First-principles data

Calculations on Co2P (space group Fm-3m) (on the lattice of Ir2P) with DFT (PBEsol) yield an elastic constant C44 of 36.51 GPa, a largest spin moment on one atom of 0.000 μB, a Poisson's ratio (Hill average) of 0.144, a longitudinal speed of sound in a polycrystal of 4.637 km/s, a transverse speed of sound in a polycrystal of 2.991 km/s and an elastic Debye temperature of 403.9 K.

With DFT (PBEsol), we obtain for Ni3Pt (space group Pm-3m, No. 221) (on the lattice of Ni3Fe) an elastic constant C44 of 198.7 GPa, a largest spin moment on one atom of 0.490 μB, a Poisson's ratio (Hill average) of 0.333, a longitudinal speed of sound in a polycrystal of 6.155 km/s, a transverse speed of sound in a polycrystal of 3.083 km/s and an elastic Debye temperature of 468.6 K.

Calculations on Be3ZnSe4 (space group P-43m) with DFT (PBEsol) yield an elastic constant C44 of 56.69 GPa, a Poisson's ratio (Hill average) of 0.253, a longitudinal speed of sound in a polycrystal of 5.391 km/s, a transverse speed of sound in a polycrystal of 3.101 km/s and an elastic Debye temperature of 389.9 K.

With PET-OMat-S+D3(BJ) (machine-learned potential), we obtain for magnesium tin nitride (space group R-3m, No. 166) an elastic constant C44 of 101.7 GPa, a Poisson's ratio (Hill average) of 0.207, a longitudinal speed of sound in a polycrystal of 7.157 km/s, a transverse speed of sound in a polycrystal of 4.349 km/s and an elastic Debye temperature of 639.4 K.

With PET-MAD-S 1.6 (machine-learned potential), we obtain for Hg5S4Se (space group R3m) an elastic constant C44 of 10.49 GPa, a Poisson's ratio (Hill average) of 0.389, a longitudinal speed of sound in a polycrystal of 3.029 km/s, a transverse speed of sound in a polycrystal of 1.290 km/s and an elastic Debye temperature of 145.0 K.

With PET-OMat-S (machine-learned potential), we obtain for WNbO4 (space group P-421m, No. 113) (remark: doubtful: it relaxed to a cell whose proportions differ from the given one's by over 8%) an elastic constant C44 of 59.52 GPa, a Poisson's ratio (Hill average) of 0.342, a longitudinal speed of sound in a polycrystal of 6.219 km/s, a transverse speed of sound in a polycrystal of 3.045 km/s and an elastic Debye temperature of 437.1 K.

Calculations on LiCd3 (space group Pm-3m) with DFT (PBEsol) yield an elastic constant C44 of 24.30 GPa, a Poisson's ratio (Hill average) of 0.346, a longitudinal speed of sound in a polycrystal of 3.110 km/s, a transverse speed of sound in a polycrystal of 1.507 km/s and an elastic Debye temperature of 187.9 K.

Calculations on TaSi4C5 (space group P3m1, No. 156) with MACE-MPA-0 (machine-learned potential) yield an elastic constant C44 of 85.68 GPa.

Calculations on cubic zirconium mononitride with DFT (PBEsol) yield an elastic constant C44 of 124.7 GPa, a Poisson's ratio (Hill average) of 0.249, a longitudinal speed of sound in a polycrystal of 8.103 km/s, a transverse speed of sound in a polycrystal of 4.683 km/s and an elastic Debye temperature of 680.0 K. Experiment gives it a C44 of 138 GPa (rock salt), a Poisson's ratio of 0.25 and a Debye temperature of 515 K (B1, calorimetric, computed per mole of metal atoms only, low-temperature specific heat).

Calculations on WMoNi3Al7 (space group P312, No. 149) with MACE-MPA-0 (machine-learned potential) yield an elastic constant C44 of 69.96 GPa, a Poisson's ratio (Hill average) of 0.319, a longitudinal speed of sound in a polycrystal of 5.727 km/s, a transverse speed of sound in a polycrystal of 2.952 km/s and an elastic Debye temperature of 408.0 K.

Calculations on Pd2CuSn (space group P3m1) with PET-OMat-S (machine-learned potential) yield an elastic constant C44 of 38.60 GPa, a Poisson's ratio (Hill average) of 0.410, a longitudinal speed of sound in a polycrystal of 3.676 km/s, a transverse speed of sound in a polycrystal of 1.436 km/s and an elastic Debye temperature of 188.6 K.

With MACE-MPA-0 (machine-learned potential), we obtain for Hf5C4N (space group R-3m, No. 166) an elastic constant C44 of 197.7 GPa, a Poisson's ratio (Hill average) of 0.215, a longitudinal speed of sound in a polycrystal of 6.498 km/s, a transverse speed of sound in a polycrystal of 3.916 km/s and an elastic Debye temperature of 557.4 K.